When a (100)-oriented film of Y<sub>4</sub>ScSb<sub>5</sub> (~14 Å thick ({310} of the parent cubic lattice), outermost Y replaced by Dy) is calculated with GGA-PBEsol, the vacuum work function is 4.2 eV.

We ran HSEsol on the (110) surface of TiTa2Ru4Al (P4/mmm) (8.7 Å film) and found that its vacuum work function is 4.7 eV.

We ran GGA-PBEsol on the (100) surface of Y2AuSi2 (P4/mbm) (6.8 Å film) and found that its vacuum work function is 3.2 eV.

We ran optB88-vdW on the (111) surface of TiRh3 (Pm-3m) (13.2 Å film) and found that its vacuum work function is 4.6 eV.

We ran vdW-DF2 on the (010) surface of TaNb2W2Si10 (Fmmm) (8.0 Å film) and found that its vacuum work function is 4.3 eV.

When the (110) PdAsO<sub>4</sub> surface (I4<sub>1</sub>md) (film 6.9 angstroms in thickness) is calculated with r²SCAN+D3(BJ)-ATM, the vacuum work function is 7.3 eV.

When the (100) SrCoSi surface (P4/nmm) (film 7.7 angstroms in thickness) is calculated with HSE06, the vacuum work function is 3.3 eV.

When the (110) YScRhPt surface (P4mm) (film 9.4 angstroms in thickness) is calculated with r²SCAN+SOC, the vacuum work function is 3.6 eV.